{"formula": "A15 Mo3Ge", "sg": "Pm-3n", "xc": "r²SCAN", "bulk modulus [GPa]": 253}
{"formula": "BeGeN₂", "sg": "No. 112", "xc": "r²SCAN", "bulk modulus [GPa]": 212}
{"formula": "PbPo", "sg": "No. 194", "xc": "r2SCAN+rVV10", "bulk modulus [GPa]": 40}
{"formula": "scheelite-type PbWO₄", "xc": "r2SCAN+U", "bulk modulus [GPa]": 76, "lab value": "bulk modulus 64 GPa (scheelite, 298 K, isothermal, K' fixed at 4, high-pressure X-ray diffraction)"}